DFT results

## K2TaBr6 (Fm-3m), +2.4% uniaxial strain along [110]
r2SCAN meta-GGA results
volume: 32.3 Å³/atom